- MgZrCu (#129): EAM (force field) (remark: doubtful: it relaxed to a cell whose proportions differ from the given one's by over 8%) average volume per atom 19.2 Å^3/atom
- Y3AgAl3Ge2 (#189): OFR2 average volume per atom 19.9 Å^3/atom
- Ga2Si2O7 (C2/m): GGA-PBEsol average volume per atom 10.4 Å^3/atom
- Cu2InAuSn2 (#115): SevenNet-l3i5 (machine-learned potential) average volume per atom 21.1 Å^3/atom
- Sr3Sc4O9 (#146): r²SCAN average volume per atom 13.7 Å^3/atom
- ZrPb2CGe2 (I-4m2): HSE average volume per atom 23.3 Å^3/atom
- MgSn5 (#189): GGA-PBEsol average volume per atom 25.3 Å^3/atom
- GaAl2N3 (I-4m2): PET-OMat-S (machine-learned potential) average volume per atom 11.0 Å^3/atom